DFT results

When RuAl (Pm-3m) (under a constant hydrostatic pressure of 8 GPa, in tension along [111], other stresses relaxed, stress and strain counted from the hydrostatic state) is calculated with r2SCAN (remark: run without spin, though a magnetic state lies lower at the highest stress; past the first instability in r2SCAN), the distance between the Ru-Al neighbours that the load stretches most (at 15% tensile strain) is 2.936 Å, the distance between the Ru-Al neighbours that the load stretches most (at 17.5% tensile strain) is 3.000 Å, the distance between the Ru-Al neighbours that the load stretches most (at 20% tensile strain) is 3.063 Å, the distance between the Ru-Al neighbours that the load stretches most (at 22.5% tensile strain) is 3.127 Å, the distance between the Ru-Al neighbours that the load stretches most (at 25% tensile strain) is 3.191 Å and the distance between the Ru-Al neighbours that the load stretches most (at 27.5% tensile strain) is 3.255 Å.